Computed values

formula	symmetry	system	method	remark	result
tetragonal Nb4CS4	I4/mcm	no spin	r2SCAN	-	ΔEf -0.83 eV atom⁻¹
triclinic Li16Ni4SiO32P7	P1	-	r²SCAN+U	the magnetic order is undecided	highest magnetic moment on any atom 1.93 μ_B; Js 0.16 T; energy by which FM order is favored over the best competing order 0.0 meV per magnetic atom
full-Heusler VFe2Si	-	interstitial C	r2SCAN	-	interstitial carbon binding energy -2.49 eV; relaxation volume Ω_rel of an interstitial carbon atom 10.9 Å3; total magnetic moment of the cell with one extra C atom relative to the pristine cell 0.00 μ_B
Ba2PdHfO6	Fm-3m	(110) surface	r²SCAN+rVV10	-	surface energy per unit area 1.78 J/m2